First-principles data

| formula | symmetry | system | functional | remark | result | expt. |
|---|---|---|---|---|---|---|
| Mg3Zn2S3Se2 | R3m | constrained to the Cd3Zn2S3Se2 lattice | DD-r2SCANH | - | computed smallest direct gap 3.603 eV | - |
| sulfur (S) | P3221 | uniaxially strained by +1.5% along [0001] | HSE06+D3 | - | computed band gap 3.25 eV | unstrained S (native sulfur, Fddd): band gap = 2.6 eV (approximate) |
| MnAl4 | Im-3m | on the lattice of MnGa4 | HSE06 hybrid DFT | - | net magnetic moment 0.00 μB per atom | - |
| Cd4ZnS4Se | R3m | +3.6% biaxial strain in (0001), no Poisson relaxation | DFT (PBEsol) | doubtful | mean electronic relative permittivity 6.863; long-wavelength refractive index (mean over directions) 2.620 | - |
| Ru3Sb | P63/mmc | - | DFT (PBEsol) | - | volume 14.9 Å³ per atom | - |
| IrPt5 | P2/m | - | r2SCAN meta-GGA | - | volume 15.1 Å³ per atom | - |
| Sc6SiGeC2 | Fm-3m | - | DFT (PBEsol) | - | lowest optical phonon at the zone centre (negative if imaginary) 87.37 cm⁻¹ | - |
| YGaAlAs3 | C2221 | - | r2SCAN meta-GGA | - | mean electron effective mass 0.40 electron masses | - |